DFT results

crystal, case, theory, remark, ⁷¹Ga C_Q [MHz], asymmetry parameter η of the electric field gradient tensor
amorphous phase of InGaZnO4 (3 K/ps quench), "Ga atom (neighbours O at 1.81, 1.82 and 1.86 Å; H at 1.61 Å; nearest metal Zn at 2.98 Å; 1.61 Å from the defect) at an O vacancy holding one H (charge +1; as H on metal; the missing O was bonded to 2 Ga and 1 Zn; nearest metals Ga at 1.7 Å, Zn at 1.8 Å, Ga at 2.1 Å, Zn at 3.6 Å and In at 3.6 Å)", LAK on r2SCAN geometries, such values missed their lab check; a learned potential made the glass; includes a lasting rearrangement of the glass, -10.0, 0.75